Calculated properties

Formula	System	Theory	Remark	Result
β-Si3N4 (0001) with surface densities of 6.0 nm⁻² for NH2 and 6.0 nm⁻² for NH	surface N atom (bonded to 2 H and Si, and to Hf of the adsorbate; donating an H bond to N; 0.1 Å above the adsorbate-free surface's top heavy atom; one of 2 alike) beside the adsorbed product of the step Hf-N-H* + SiH2I2 → Hf-N-SiH2I* + HI (earlier: HfCl4 binds at N-H and loses Cl as HCl, then NH3 replaces the grafted group's Cl with NH2, releasing HCl (three times)), adsorbed at a surface density of 0.67 × 10¹⁴ per cm²	r2SCAN+rVV10	the product may have lower forms	bond length N-H 1.01 Å; bond length N-Si 1.74 Å; bond length N-Hf (to the adsorbate) 2.50 Å; hydrogen-bond length from H to its acceptor (donated to N) 2.30 Å
amorphous SiO2 with 4.1 OH groups/nm²	N atom (in a molecule with no bond to the surface; bonded to H and 2 C; accepting an H bond from O) of intact adsorbed HNMe2, adsorbed at a surface density of 0.69 × 10¹⁴ per cm²	r2SCAN+rVV10	one small patch, and a learned potential made the glass; the surface is metastable, as it has a lower form; at best metastable, as a reacted form is lower	bond length N-H 1.02 Å; bond length N-C 1.47 Å; hydrogen-bond length from H to its acceptor (accepted from O) 1.50 Å; height above the adsorbate-free surface's top heavy atom 0.5 Å